optB88-vdW//rev-vdW-DF2 run on atomic H on Si-terminated tetragonal MoSi2(112) with 1.8 C6H6 per nm² preadsorbed, surface cell area 1.65 nm² (remark: the same calculation in rev-vdW-DF2 missed its lab check on clean surfaces; an adsorbed state may be short-lived; the clean surface's cell may differ in width) finished: adsorption energy relative to that on the clean surface (positive = destabilized) = 0.16 eV
RPBE//rev-vdW-DF2 run on SiH3SiH2SiH2 on NiSi(111) (Ni/Si termination) precovered by 1-dimethylamino-2-propoxide at 1.9 per nm², 1.54 nm² cell, dmap: 1-dimethylamino-2-propoxide (remark: the same calculation in rev-vdW-DF2 missed its lab check on clean surfaces; the layer has a lower arrangement that the search missed; the clean surface's cell may differ in width) finished: adsorption energy relative to that on the clean surface (positive = destabilized) = -0.48 eV
r2SCAN+rVV10//rev-vdW-DF2 run on BH2 adsorbed on Ru(0001) precovered with 1.3 hfac per nm², 1.59 nm² cell, hfac: hexafluoroacetylacetonate (remark: the same calculation in rev-vdW-DF2 missed its lab check on clean surfaces; the clean surface's cell may differ in width) finished: adsorption energy relative to that on the clean surface (positive = destabilized) = -0.05 eV
RPBE//rev-vdW-DF2 run on atomic H adsorbed on Si-terminated CoSi2(111) precovered with 3.4 (EtCp) per nm², surface cell area 1.49 nm² (remark: the same calculation in rev-vdW-DF2 missed its lab check on clean surfaces; the layer has a lower arrangement that the search missed; the clean surface's cell may differ in width) finished: adsorption energy relative to that on the clean surface (positive = destabilized) = -0.10 eV